Crystal, Case, Method, Remark, max. InF restoring force [eV/Å], Increase in InF height at maximum force F_max [Å], Ejection angle from the surface normal as the InF clears the surface [degrees], Translational kinetic energy of InF parallel to the surface at the moment of escape [eV], Rotational and vibrational kinetic energy of InF on leaving the surface [eV], E_kin of the slab at the instant the ejected InF clears the surface [eV]
"surface of amorphous InGaZnO4, initially bare, where 0.9 O per nm² are each replaced by 2 F", "recoil ejection of InF from the surface, kick along the outward normal to the group InF as a whole with ligands that it shared with its neighbours, which has 3 In-O and 1 F-Ga bonds to the surface and whose In lies 1.10 Å below the highest atom, 1.16 nm² cell at 0 K, one trajectory after a recoil of 13.1 eV", r2SCAN molecular dynamics, a learned potential made the glass, 4.91, 1.53, 48, 0.77, 0.08, 2.80